Simulation summary

1. amorphous SiO2 with 4.1 OH per 100 Å² of surface, reaction O-H* + Ru(EtCp)2 → O-Ru(EtCp)* + EtCpH (Ru(EtCp)2 = bis(ethylcyclopentadienyl)ruthenium) at a full inhibitor layer of 1,2,4-triazole (bound by triazole + OH* → C2H2N3* + H2O; 3.4 per nm²), 1.45 nm² cell, gas at 10 Pa: transition-state theory on HSE06-D3(BJ)//r²SCAN+rVV10 (remark: not checked against measurements; from a constrained structure, not a true saddle; one patch of a glass that a learned potential made; the final products' energy is unknown; the slab has a lower form; with estimated vibrations) log₁₀ of the net reaction rate per surface site (s⁻¹) at 150 °C, side reactions ignored -70.2, log₁₀ of the net reaction rate per surface site (s⁻¹) at 250 °C, side reactions ignored -57.4, log₁₀ of the net reaction rate per surface site (s⁻¹) at 350 °C, side reactions ignored -48.7